First-principles data

With r²SCAN, we obtain for Sn15Os3O14 (Cm) a formation energy of -1.25 eV per atom.
Calculations on NaGdGe2O6 (C2/c) with r²SCAN yield a formation energy of -2.38 eV per atom.
With r²SCAN, we obtain for SrInAlF6 (P312) a formation energy of -3.44 eV per atom.
Calculations on CaAl2P2 (P63/mmc) with r²SCAN yield a formation energy of -0.89 eV per atom.
Calculations on NaLuTe₂ (P-3m1) with r²SCAN+rVV10 yield a formation energy of -1.48 eV per atom.
Calculations on ZrTaIr₆ (P4/mmm) with r²SCAN yield a formation energy of -0.79 eV per atom.
Calculations on Cu6Zn3Ga2 (C2/m) with r²SCAN yield a formation energy of -0.04 eV per atom.
With r²SCAN+U, we obtain for Na2CoV2O4F6·2H2O (P21/c) a formation energy of -2.21 eV per atom.
With r²SCAN, we obtain for RbNa₂BN₂ (I4/mmm) a formation energy of -0.65 eV per atom.
With r²SCAN, we obtain for Sr₃Pd₇Al₂ (R-3m) a formation energy of -0.77 eV per atom.
Calculations on BaNpTaO6 (P-31c) with r²SCAN yield a formation energy of -3.26 eV per atom.
With r²SCAN, we obtain for Hf3ZrGe2 (Fmm2) a formation energy of -0.74 eV per atom.
Calculations on Ba2SrAg3 (P4/mmm) with r²SCAN yield a formation energy of -0.23 eV per atom.
Calculations on TlNiPuS₃ (Cmcm) with r²SCAN yield a formation energy of -1.18 eV per atom.
With r²SCAN+rVV10, we obtain for C₃H₆N₇NaO₂ (C2/c) a formation energy of -0.33 eV per atom.
With r²SCAN+rVV10, we obtain for K₂ZnCl₄ (potassium tetrachlorozincate) (Pnma) a formation energy of -1.96 eV per atom.